Calculated properties

Calculations on amorphous Si61C20N19 at 2.588 g/cm³ with r²SCAN with HSE06's shift (remark: a learned potential made the glass; this method failed a lab check: refractive index) yield a refractive index at 633 nm of 3.250.

Calculations on amorphous Ge–Si–Te–Se (44 at.% Ge, 21 at.% Si, 23 at.% Te and 12 at.% Se) with r²SCAN with HSE06's shift (remark: a learned potential made the glass) yield a refractive index at 1550 nm of 4.089.

Calculations on amorphous Ge–S (17 at.% Ge and 83 at.% S) with r2SCAN (remark: a learned potential made the glass) yield a static dielectric constant of 5.22.

Calculations on amorphous Bi58Zr36Nb6 oxide with r²SCAN with HSE06's shift (remark: a learned potential made the glass) yield a theoretical Tauc optical gap of 3.39 eV and a refractive index at 633 nm of 2.351.

Calculations on amorphous SnGeInOx (Sn:Ge:In = 75:17:8) with r²SCAN with HSE06's shift (remark: a learned potential made the glass) yield a refractive index at 633 nm of 2.048.

With r²SCAN with HSE06's shift, we obtain for amorphous Sb48Ge13Se39 (remark: a learned potential made the glass) a refractive index at 1550 nm of 4.647.

With r²SCAN+rVV10, we obtain for amorphous Ge18Sb18Se64 (remark: a learned potential made the glass) a volumetric mass density of 4.578 g/cm^3, a modulus of elasticity of 17.1 GPa, an average CN of 2.56, an average nearest-neighbor bond length of 2.488 Å and an E_form of -0.201 eV per atom.

With r²SCAN+rVV10, we obtain for amorphous SiAlMgTiOx (Si:Al:Mg:Ti = 50:28:13:9) (remark: a learned potential made the glass) a volumetric mass density of 2.660 g/cm^3, a modulus of elasticity of 84.3 GPa, an average cation coordination number of 4.26, an average nearest-neighbor bond length of 1.756 Å and an E_form of -3.04 eV per atom.

Calculations on amorphous AlZrLaOx (Al:Zr:La = 62:21:17) with r²SCAN with HSE06's shift (remark: a learned potential made the glass) yield a theoretical Tauc optical gap of 5.63 eV and a refractive index at 633 nm of 1.865.

With r²SCAN+rVV10, we obtain for amorphous BiPbTeOx (Bi:Pb:Te = 39:24:37) (remark: a learned potential made the glass) a volumetric mass density of 7.418 g/cm^3, a modulus of elasticity of 36.2 GPa, an average cation coordination number of 4.72, an average nearest-neighbor bond length of 2.244 Å and an E_form of -1.24 eV per atom.

Calculations on amorphous Sn–Si–Te (11 at.% Sn, 15 at.% Si and 74 at.% Te) with r²SCAN with HSE06's shift (remark: a learned potential made the glass) yield a refractive index at 1550 nm of 4.117.

Calculations on amorphous Sn-Zn-O (cation ratio Sn:Zn = 52:48) with r²SCAN with HSE06's shift (remark: a learned potential made the glass) yield a refractive index at 633 nm of 2.058.

Calculations on amorphous In78Sn22 oxide with r²SCAN with HSE06's shift (remark: a learned potential made the glass) yield a refractive index at 633 nm of 2.137.

Calculations on amorphous Ga–As–Te (11.5 at.% Ga, 24 at.% As and 64.5 at.% Te) with a learned potential yield a volumetric mass density of 5.350 g/cm^3, a number density of atoms of 29.75 atoms/nm³ and a mean coordination number (MCN) of 2.632.

Calculations on amorphous Ga7Se93 with r²SCAN+rVV10 (remark: a learned potential made the glass) yield a volumetric mass density of 4.278 g/cm^3, a modulus of elasticity of 13.4 GPa, an average CN of 2.20, an average nearest-neighbor bond length of 2.374 Å and an E_form of -0.0189 eV per atom.

With r2SCAN, we obtain for amorphous As35Ge30Se35 (remark: a learned potential made the glass) a static dielectric constant of 15.3.

With r²SCAN with HSE06's shift, we obtain for amorphous Ge–Se–S (7 at.% Ge, 11 at.% Se and 82 at.% S) (remark: a learned potential made the glass) a refractive index at 1550 nm of 2.112.

Calculations on amorphous GaZnSnOx (Ga:Zn:Sn = 46:34:20) with r²SCAN+rVV10 (remark: a learned potential made the glass) yield a volumetric mass density of 5.576 g/cm^3, a modulus of elasticity of 102 GPa, an average cation coordination number of 4.69, an average nearest-neighbor bond length of 1.960 Å and an E_form of -1.81 eV per atom.

With r²SCAN with HSE06's shift, we obtain for amorphous Ge–Sb–Te–Se (47 at.% Ge, 14 at.% Sb, 31 at.% Te and 8 at.% Se) (remark: a learned potential made the glass; this method failed a lab check: Tauc gap, between like materials) a theoretical Tauc optical gap of 0.315 eV.

With r²SCAN+rVV10, we obtain for amorphous Si0.894C0.106:H (34 at.% H, 2.000 g/cm3) (remark: a learned potential made the glass) a modulus of elasticity of 76.3 GPa, an average CN of 3.99, an average nearest-neighbor bond length of 2.313 Å, an E_form of 0.127 eV per atom and a hydrostatic pressure P of 1.8 GPa.

With r²SCAN+D3, we obtain for amorphous Ga–Ge–As–Se (8 at.% Ga, 24 at.% Ge, 10 at.% As and 58 at.% Se) (remark: a learned potential made the glass) an E_form of -0.228 eV per atom.

With r²SCAN+rVV10, we obtain for amorphous Si95Ca5 oxynitride with 25% N (remark: a learned potential made the glass) a volumetric mass density of 2.503 g/cm^3, a modulus of elasticity of 108 GPa, an average cation coordination number of 4.06, an average nearest-neighbor bond length of 1.711 Å and an E_form of -2.43 eV per atom.

With HSE06, we obtain for amorphous Si58La28Y14 oxide (remark: a learned potential made the glass) a theoretical bandgap energy with band tails included of 5.83 eV.

Calculations on amorphous Co–Nb–Si (65 at.% Co, 20 at.% Nb and 15 at.% Si) with r2SCAN (remark: a learned potential made the glass) yield a volumetric mass density of 8.289 g/cm^3, an average CN of 12.4, an average nearest-neighbor bond length of 2.597 Å and an E_form of -0.0983 eV per atom.

With r²SCAN with HSE06's shift, we obtain for amorphous Si:H (22 at.% H, 2.163 g/cm3) (remark: a learned potential made the glass; this method failed a lab check: refractive index) a refractive index at 633 nm of 3.789.

With r2SCAN, we obtain for amorphous Ge–P–Se (15 at.% Ge, 12 at.% P and 73 at.% Se) (remark: a learned potential made the glass) a static dielectric constant of 8.91.

With r²SCAN+rVV10, we obtain for amorphous HfTiAlZrOx (Hf:Ti:Al:Zr = 42:31:15:12) (remark: a learned potential made the glass) a volumetric mass density of 6.499 g/cm^3, a modulus of elasticity of 137 GPa, an average cation coordination number of 5.94, an average nearest-neighbor bond length of 2.027 Å and an E_form of -3.51 eV per atom.

With r2SCAN, we obtain for amorphous Fe–Co–Nb–P (58 at.% Fe, 27 at.% Co, 10 at.% Nb and 5 at.% P) (remark: a learned potential made the glass) a volumetric mass density of 7.975 g/cm^3, an average CN of 12.6, an average nearest-neighbor bond length of 2.604 Å and an E_form of 0.0361 eV per atom.

Calculations on amorphous Fe72B22Hf6 with r2SCAN (remark: a learned potential made the glass) yield a volumetric mass density of 8.092 g/cm^3, an average CN of 12.0, an average nearest-neighbor bond length of 2.491 Å and an E_form of -0.0227 eV per atom.

Calculations on amorphous Y-Zr-Al-Hf-O-N (cation ratio Y:Zr:Al:Hf = 48:23:16:13, N/(N+O) = 0.35) with r²SCAN+rVV10 (remark: a learned potential made the glass) yield a volumetric mass density of 5.544 g/cm^3, a modulus of elasticity of 127 GPa, an average cation coordination number of 5.62, an average nearest-neighbor bond length of 2.198 Å and an E_form of -2.93 eV per atom.

Calculations on amorphous Zr47Al31Hf11Y11 oxide with r²SCAN+rVV10 (remark: a learned potential made the glass) yield a volumetric mass density of 5.368 g/cm^3, a modulus of elasticity of 141 GPa, an average cation coordination number of 5.92, an average nearest-neighbor bond length of 2.075 Å and an E_form of -3.56 eV per atom.

With a learned potential, we obtain for amorphous Sb25Ge14S34.2Se26.8 a volumetric mass density of 4.091 g/cm^3, a number density of atoms of 33.86 atoms/nm³ and a mean coordination number (MCN) of 2.597.